Compound; Space group; Case; Method; Result
La3P2S; P-3m1; neutral vacant P site, 54-atom cell, from the pure elements; PET-OMAD-S (machine-learned potential); formation enthalpy 2.92 eV
HfZr3Cl8; Cm; -; rVV10; average volume per atom 21.9 A^3/atom